Computed values

r2SCAN meta-GGA predicts that Nb segregant at the Al-terminated Mo(110)/α-Al2O3(0001) coincidence interface (ground-state solute site, one solute per 0.77 nm² of interface, lattice-matched at 11:4 surface cells with a 7.1° twist, Al2O3 strained by 2.4% and -3.9%) (remark: an idealized interface, with no sites tried inside the Al2O3) has a shortest Nb-O distance from the solute of 2.02 Å, a shortest Nb-Mo distance from the solute of 2.67 Å, a Bader charge of the Nb solute of 1.45 e and a Voronoi volume of the Nb solute of 13.8 Å³.